Q: What does rev-vdW-DF2 give for cyclo[CH2CHCHCHCHCH] adsorbed on Ru(0001) precovered with 5.9 Cl per nm² (in-plane cell area 1.02 nm²)?
A: The net Bader charge on the adsorbate is -0.17 e, the work function change on adsorption is -0.22 eV and the highest harmonic wavenumber of the adsorbate is 3100 cm-1.

Task: estimate the rev-vdW-DF2 result for SiH3SiH2 on Co/Si-terminated CoSi(100) + 0.6 iPr-dad/nm² precoverage (1.56 nm² cell, iPr-dad: 1,4-diisopropyl-1,4-diazabutadiene).
Answer: net Bader charge on the adsorbate -0.01 e, work function change on adsorption 0.15 eV and highest harmonic wavenumber of the adsorbate 2071 cm-1

Q: What does rev-vdW-DF2 give for CH2NH2 adsorbed on Si/Ti-terminated Ti5Si3(0001) (remark: the program warned about an electronic state)?
A: The net Bader charge on the adsorbate is -0.59 e, the work function change on adsorption (one adsorbate per 1.44 nm²) is -0.57 eV and the highest harmonic wavenumber of the adsorbate is 3452 cm-1.

Task: estimate the rev-vdW-DF2 result for the SiHF adsorbate on the Si termination of HfSi(210) (axis convention b < c < a).
Answer: net Bader charge on the adsorbate -0.50 e, work function change on adsorption (one adsorbate per 1.07 nm²) 0.05 eV and highest harmonic wavenumber of the adsorbate 2085 cm-1

Q: What does rev-vdW-DF2 give for Si3H8 on Ni/Si-terminated NiSi(111) + 0.6 iPr-dad/nm² precoverage (1.54 nm² cell, iPr-dad: 1,4-diisopropyl-1,4-diazabutadiene) (remark: an adsorbed state may be short-lived)?
A: The net Bader charge on the adsorbate is -0.08 e, the work function change on adsorption is 0.11 eV and the highest harmonic wavenumber of the adsorbate is 2143 cm-1.

Q: What does rev-vdW-DF2 give for SiH3 adsorbed on Si-terminated Mo3Si(110) precovered with 8.9 Cl per nm² (1.35 nm² cell) (remark: the layer rearranges into a higher form than its reference, and a lower one may exist)?
A: The net Bader charge on the adsorbate is 0.23 e, the work function change on adsorption is -0.27 eV and the highest harmonic wavenumber of the adsorbate is 2199 cm-1.

Task: estimate the r²SCAN+rVV10 result for acetic acid adsorbed on hydroxylated MgO(111), with 13.1 bridging OH per nm² (1.09 intact molecules per nm²).
Answer: net Bader charge on the adsorbate -0.10 e and vacuum level shift on adsorption 0.79 eV

Task: estimate the r²SCAN+rVV10 result for HfCp(NMe2)3 adsorbed on fluorinated bixbyite Y2O3(111), with 3.1 bridging F per nm² (0.52 intact molecules per nm²).
Answer: net Bader charge on the adsorbate -0.02 e and vacuum level shift on adsorption -0.51 eV